Calculated properties

formula & symmetry & case & functional & remark & change in volume [%] \\
\hline
tetragonal Fe2Co2N & P4/mmm, No. 123 & pressurized to 7.5 GPa & DFT (PBE) & - & -3.343 \\
CrMnSe2 & P-3m1 & at 10 GPa & DFT (PBE) & not the ground state & -11.12 \\
TiAl & P-6m2 & at 4 GPa & DFT (PBEsol) & - & -3.354 \\
tetragonal Sr2RuSnO6 & I4/m, No. 87 & pressurized to 5 GPa & DFT (PBEsol) & - & -2.838 \\
hexagonal close-packed Os & - & pressurized to 2.5 GPa & DFT (PBEsol) & - & -0.556 \\
hexagonal NbN & P63mc, No. 186 & pressurized to 9 GPa & DFT (PBEsol) & - & -3.568 \\
D022 TaAl3 & - & pressurized to 8 GPa & DFT (PBEsol) & - & -5.044 \\
trigonal AlYO3 & P3m1, No. 156 & pressurized to 4 GPa & DFT (PBEsol) & - & -4.248 \\
rhombohedral Ga5PAs2Sb2 & R3m, No. 160 & pressurized to 3 GPa & DFT (PBE) & - & -4.747 \\
hexagonal GeC & P63/mmc, No. 194 & pressurized to 1 GPa & r2SCAN+D3(BJ) & - & -3.111 \\
orthorhombic NaScHf2O6 & Pmm2, No. 25 & pressurized to 1.5 GPa & DFT (PBEsol) & - & -1.041 \\
tetragonal SnWO5 & I4mm, No. 107 & pressurized to 12 GPa & DFT (PBE) & - & -11.07 \\
rhombohedral BiFeO3 & R3c, No. 161 & pressurized to 5 GPa & DFT (PBEsol) & - & -4.043 \\
tetragonal CoCuAl2 & P4/mmm, No. 123 & pressurized to 5 GPa & DFT (PBEsol) & - & -2.935 \\
rhombohedral Ag3Au3Sb2 & R3m, No. 160 & pressurized to 4 GPa & DFT (PBEsol) & - & -3.234 \\
trigonal SnSi4C5 & P3m1, No. 156 & pressurized to 1.5 GPa & DFT (PBE) & - & -0.784 \\